Crystal, Symmetry, Case, Functional, Formation energy from the elements [eV per atom], lab value
calcium sulphide, P4/nmm, no spin, r2SCAN, -1.96, "CaS (cubic, Fm-3m): formation enthalpy = -482 kJ/mol"
TcFe₂B, I-4, -, r2SCAN, -0.13, -
NaMgScWO₆, R3, -, r2SCAN, -2.81, -
Mg₃Au, Pm-3n, -, r2SCAN, -0.30, -
Sc₂SnTe₅, C2/m, -, r²SCAN+rVV10, -0.93, -
Y2Ge3N4, Pma2, -, r2SCAN, -0.79, -
NiHf₂GeTe₅, R3m, -, r²SCAN+rVV10, -0.56, -
HgReCl₆, P3₁12, -, r²SCAN+rVV10, -0.89, -
SrGaO, R-3m, -, r2SCAN, -1.93, -
SrMgPF, R-3m, -, r2SCAN, -2.29, -
Ca2PN3, Cmce, -, r2SCAN, -1.33, -
Pt₂Ga₂Te₅, Pm, -, r²SCAN+rVV10, -0.30, -
SnTaO₄, P2/c, -, r²SCAN+rVV10, -2.50, -
Li₂MgFe₂O₅, R-3m, -, r²SCAN+U, -1.97, -
NaCr₂Tc₄O₅F₁₃, C2, -, r²SCAN+U, -2.44, -
Mg₃MoN₄, P2/c, -, r2SCAN, -0.90, -
Cr2ZnGe, Fm-3m, -, r2SCAN, -0.02, -
Cd2AsSe4F, P1, -, r²SCAN+rVV10, -0.74, -
Y₄InN₅, R3m, -, r2SCAN, -1.46, -
Mg₂O(CN₂), P-3m1, -, r²SCAN+rVV10, -1.50, -
Y₅Pt₃, Amm2, no spin, r2SCAN, -0.95, -
Sr₃RuSb₃, C2/m, -, r2SCAN, -0.85, -
NaFe3Ni4Sb4, P-43m, -, r2SCAN, -0.10, -
MgFe₄O₅, C222₁, -, r²SCAN+U, -1.71, -